According to SCAN, BaSrTaSnO₆ [P4mm, tetragonal] (periodic 1/1 multilayer) has a density of states within about 0.4 eV of the Fermi level of 0.236 states/eV per atom.

According to Stillinger-Weber (force field), Cd₃ZnTeSSe₂ [Pm, monoclinic] (periodic 1/1 multilayer) has a volume of 27 Å³/atom.

At the PBE+D3(BJ) level, a sheet of HfS2 (two layers, turned 180°, S over S) shows an electron affinity of 5.2 eV.

At the AM05 level, ZnCdSeTe [Pmm2, orthorhombic] (periodic 1/1 multilayer) shows a hole mass (harmonic mean over directions) of 0.147 m_e.

At the DFT (LDA) level, the cesium tin cadmium iodide Cs₂SnCdI₆ [P4/m, tetragonal] shows a hole mass (harmonic mean over directions) of 0.319 m_e.

At the revPBE+D3(BJ)+SOC level, a two-dimensional structure of Cd₂AsI shows an electron affinity of 3.7 eV.

At the DFT-PBE level, VWGe₂Si₂ [Cmmm, orthorhombic] shows a calculated band gap of 0.0 eV.

According to DFT-PBE, the tantalum niobium nitride TaNbN₂ [Pmm2, orthorhombic] (periodic 2/2 multilayer) has a volume of 11 Å³/atom.

According to revPBE, MgZnSi₂O₆ [P2/m, monoclinic] (periodic 2/2 multilayer) (remark: doubtful: it relaxed to a cell whose proportions differ from the given one's by over 8%) has a mean electron mass of 0.36 m_e.

At the HSE06@PBE level, a two-dimensional structure of stannic selenide (2L, parallel orientation, Se eclipsing Se) shows an electron affinity of 5.1 eV.

At the rVV10 level, a two-dimensional structure of SnBiSbTe₄ (180°-twisted bilayer, Te-on-Bi stacking) shows a lattice constant a of 4.446 Å, a mean distance to the nearest neighbour of 3.135 Å, a height between the outermost atoms of 25.66 Å and a spacing of the two layers' centres of 14.29 Å.

At the PET-MAD-S 1.6+D3(BJ) (machine-learned potential) level, a two-dimensional structure of indium gallium selenide InGaSe₂ (2L, θ = 180°, Se-over-hollow registry) shows a binding energy of the two layers of 0.290 J/m².